DFT results

Crystal, Symmetry, System, Theory, Result
Zn4B6O12Te (100), I-43m, "a half-occupied layer of B termination above 2 Zn, from the bulk band edges", r2SCAN, VBM depth below vacuum 7.78 eV
paralaurionite (lead hydroxide chloride), -, C at the O position (C_O), r²SCAN+rVV10 with HSE06 band edges, zero-phonon line for hole capture in charge state 0 2.13 eV; Franck-Condon shift dFC for capture of a hole by a center of charge 0 1.10 eV; average phonon energy ⟨ħω⟩ for hole trapping at a defect of charge 0 41 meV; classical activation energy for non-radiative capture of a hole by the defect with charge 0 0.24 eV; peak emission energy Eem for hole capture at charge 0 (if radiative) 1.03 eV; emission linewidth at 300 K for hole capture by the 0 charge state 0.62 eV
AlB2-type holmium diboride (10-10), -, a half-occupied layer of Ho termination above B, r2SCAN, surface energy γ 2.48 J m-2
δ-gallium(II) selenide, P63mc, "Se vacancy (V_Se), site 2b at 1/3 2/3 0.61", HSE06, acceptor ionization energy (0/-) 1.19 eV; E_CBM - E(0/-) 0.67 eV; E(-/2-) - E_VBM 1.49 eV; E_CBM - E(-/2-) 0.37 eV